Simulation summary

C15 HfNi2 (Fd-3m)
functional: HSE12s
calculated band gap: 0.00 eV

Ag3Pd (Pm-3m)
functional: DFT-HSE06
calculated band gap: 0.00 eV

triclinic CsRbHOCl (P1), -0.75% equibiaxial strain in (001)
functional: GAM
calculated band gap: 2.91 eV

tetragonal AgGa2AsSe2 (I-4m2)
functional: DFT (LDA)
calculated band gap: 0.00 eV

B20 NiSi, uniaxially strained by -1.2% along [111]
functional: DFT-HSE06
calculated band gap: 0.00 eV
experimental value: unstrained NiSi (Pnma): band gap = 0 eV (metallic, no gap)

BeCd2ZnS4 (R3m), +2.4% uniaxial strain along [11-20]
functional: DFT-HSE06
calculated band gap: 2.58 eV

beta-Ga2O3 (C2/m), -1% biaxial strain in the (001) plane
functional: B3PW91
calculated band gap: 4.51 eV
experimental value: unstrained Ga2O3 (monoclinic, C2/m): band gap = 4.9 eV

orthorhombic CaInCl3 (Cmcm)
functional: mBJ
calculated band gap: 3.94 eV

rhombohedral Lu2Rh3Ge (R-3m)
functional: optB88-vdW
calculated band gap: 0.00 eV

trigonal AlGeTe3 (P-31m)
functional: DFT (LDA)
calculated band gap: 0.89 eV

monoclinic FeAlO4 (P21/c), lattice fixed to that of RuAlO4
functional: DFT-HSE06
calculated band gap: 0.00 eV

monoclinic AlPSe3 (C2/m)
functional: HLE16
calculated band gap: 1.08 eV

Ag2ZnSiTe4 (I-42m)
functional: DFT-HSE06
calculated band gap: 0.96 eV

monoclinic ordered SnS0.8Te0.2 (C2/m), lattice fixed to that of Pb5S4Te
functional: HSEsol
remark: doubtful: the gap is so narrow that the bands may be crossed or inverted
calculated band gap: 0.04 eV

cubic ordered Hf0.5Zr0.5Pd2 (F-43m), lattice fixed to that of HfZrNi4
functional: DFT-r2SCAN
calculated band gap: 0.00 eV

γ-Mg2GeO4, uniaxially strained by +2.4% along [001]
functional: mBJ
calculated band gap: 5.28 eV
experimental value: Mg2GeO4 (spinel, Fd-3m): optical gap = 5.1 eV (film, spectroscopic ellipsometry)